Simulation summary

We ran r2SCAN+U on VCdF6 (space group P-1) and found that its m(V) is 0.79 Bohr magnetons.

When SnEu (space group Cmcm) is calculated with r2SCAN, the m(Eu) is 6.90 Bohr magnetons and the m(Sn) is -0.04 Bohr magnetons.